transition state in the aqueous cleavage of the Ge-H bond of Ge(GeH3)2(SiH3)-H (a cluster model of SiGe) by HF2⁻, 3 further explicit waters, etchant at 1 mol/L, direct path with no adduct; at this point: Ge-F forms, Ge-H breaks and H transfer by B3LYP-D4/C-PCM → Ge-H distance (bond to the leaving group) 1.938 Å, magnitude of the imaginary frequency 342 cm-1, Ge-F distance (forming bond) 2.015 Å, angle between the forming bond and the bond to the leaving group 176 degrees
indium gallium zinc oxide (#160), Be-on-Ga substitution (BeGa) by r2SCAN → Bader charge of the Be atom (defect charge +1) 1.77 e, Bader charge of the Be atom (defect charge -1) 1.77 e
wurtzite CoO(0001) with 5.7 bridging OH per nm² (a model of cobalt's native oxide), reaction MoCl5 → MoCl5* (between the inhibitors) at a full inhibitor layer of aniline (bound by aniline + OH* → C6H6N* + H2O; 3.6 per nm²), 1.40 nm² cell by HSE06-D3(BJ)//r²SCAN+rVV10 (remark: not checked against measurements; its electronic state is in doubt; the adsorbed precursor is ionized, so this holds only at about one per cell; the top may be a constrained point on the way into the layer) → activation barrier (from the adsorbed state) 0.75 eV
a-SiO₂, one Kr atom, at the bottleneck of one simulation cell, within a ring of 7 Si and 7 O, centered 2.11 Å from the nearest atom of the unperturbed glass, shortest contact Kr···O 2.77 Å by r²SCAN+rVV10 (remark: not checked against measurements; a learned potential made the glass) → barrier to permeation (highest point of the easiest path through the glass, relative to the free gas) 1.43 eV, barrier to diffusion (highest point of the easiest path through the glass, relative to the lowest site) 1.69 eV, zero-point correction to the barrier to permeation 0.02 eV
bare TiN(100) surface, reaction MeSH → SMe* + H* (by S-H scission, with the H going to the surface's N; MeSH = methanethiol), lateral cell area 1.16 nm², under 10 Pa of gas by transition-state theory on r²SCAN+rVV10 (remark: this method missed its lab check on sticking probabilities; with estimated vibrations) → log10 of the prefactor of the reaction from the adsorbed state in s⁻¹ (250 °C) 12.5, log10 of the rate constant of the reaction from the adsorbed state in s⁻¹ (250 °C) 10.8
gas-phase dissociative electron attachment e⁻ + MoCpH → MoH + Cp⁻ by PBE0-D3(BJ)//ωB97X-D3(BJ) (remark: not checked against measurements; a ground state's spin is unsure) → thermochemical threshold energy at 0 K 1.21 eV
gaseous RhCl2, name: rhodium dichloride by ωB97M-V without VV10//ωB97X-D3(BJ) (remark: not checked against measurements) → mean static electronic polarizability 9.97 Å³
zinc-blende silicon carbide, Li-on-C substitution (LiC) by HSE06 (remark: a charge may not be stable) → zero phonon line (hole capture at charge +2) 1.35 eV, relaxation energy (hole capture at charge +2) 0.38 eV, mean phonon energy (hole capture at charge +2) 72 meV, lower bound on the Huang Rhys factor (hole capture at charge +2) 5.3, classical barrier to nonradiative capture (hole capture at charge +2) 0.61 eV, emission peak if radiative (hole capture at charge +2) 0.97 eV
pristine Ru(0001) slab, band of the C-H stretch of CH3 bonded to N (the 2nd highest in wavenumber of 5 such; 4 modes per cell) at the reacting site after the step Hf(NMe2)4 → Hf(NMe2)3* + NMe2*, supercell cross-section 1.0 nm² by r²SCAN+rVV10 (remark: not checked against measurements; the product may have lower forms) → infrared intensity (per cell, field normal to the surface) 41 km/mol
cobalt disilicide (#225), Re-on-Si substitution (ReSi) by r2SCAN (remark: not checked against measurements) → formation energy relative to that of Re's most stable site (extreme Co-rich limit, where a native defect costs no energy) 0.00 eV, formation energy relative to that of Re's most stable site (extreme Si-rich limit, where a native defect costs no energy) 0.39 eV, formation energy relative to that of Re's most stable site (chemical potentials midway between their two extremes) 0.16 eV
Si₀.₅Ge₀.₅(100)-(2×1) with the single dangling bond of every dimer atom passivated by H, band of the bend of SiH bonded to two Ge and Si (2 modes per cell) at the reacting site before the step Si-H* + MoO2Cl2 → Si-MoO2Cl* + HCl, supercell cross-section 1.2 nm² by r²SCAN+rVV10 (remark: one random arrangement of the alloy) → harmonic wavenumber of the band's lowest mode 602 cm-1, harmonic wavenumber of the band's highest mode 619 cm-1
organosilica glass (SiCOH) with Si:CH3 = 3:1 (model composition Si₃₀C₁₀O₅₅H₃₀), reaction Si-CH3 + H2O → Si-OH + CH4 of one molecule with one Si-CH3 bond, one site picked for a low-lying TS, d(Si–C) = 1.83 Å, attacked Si bound to 3 O + 1 C, leaving C to 3 H + 1 Si, ∠Si–C–X = 109°, 111°, 113° by r²SCAN+rVV10 (remark: not checked against measurements; the glass is a bond-switching model) → energy of the molecule beside the bond before it reacts (relative to the free gas and the empty glass) -0.37 eV
amorphous InGaZnO_x (In/Ga/Zn molar ratio 3/1/2), O atom (bonded to 2 In and 2 Zn at 1.98 to 2.17 Å), quenched sample no. 2, free of defects by HSE06 on r²SCAN geometries (remark: such values missed their lab check; a learned potential made the glass; the sign means little, as η is near 1) → quadrupole coupling C_Q of ¹⁷O 3.23 MHz
In on Al's site near the interface of amorphous Al2O3 on amorphous InGaZnO4, 5.1 Å into the amorphous Al2O3 from interface 1, at a site bonded to 5 O by TASK (remark: one site in one model; shallow levels aren't counted) → stable charge across the gap of amorphous InGaZnO4 0.00 e
amorphous In-Ga-Zn oxide (In:Ga:Zn = 3:1:1), O atom (bonded to 2 In and 2 Zn; 3.57 Å from the defect) at an O vacancy holding one H (charge +1; as H on metal; the missing O was bonded to 1 In and 3 Zn; nearest metals In at 2.0 Å, Zn at 2.1 Å, Zn at 2.2 Å, Zn at 2.7 Å and Zn at 3.2 Å) by LAK on r²SCAN geometries (remark: such values missed their lab check; a learned potential made the glass; the sign means little, as η is near 1) → quadrupole coupling C_Q of ¹⁷O -1.42 MHz
polar o-phase HfO₂ with Ce on 12.5% of cation sites, the dopants occupying neighbouring cation planes one after another, perpendicular to the Pca2_1 c axis, polarization flipped uniformly in a stress-free Hf₂₈Ce₄O₆₄ cell, Pbcm route with oxygen moving to the other side of the cation planes by r2SCAN (remark: not checked against measurements) → switching barrier 175.9 meV per formula unit, energy of the reversed state relative to the start, with the dopants left in place -0.1 meV per formula unit, spontaneous polarization (half the charge switched along c) 72.6 μC/cm²